crystal & symmetry & system & theory & remark & formation energy E_f [eV] \\
\hline
GeSe2 & I-42d & neutral O interstitial, 24-atom cell, Se-rich & PBE & - & -0.65 \\
PdTe2 & P-3m1 & neutral O interstitial, 27-atom cell, Pd-rich & SevenNet-l3i5 (machine-learned potential) & doubtful & -0.43 \\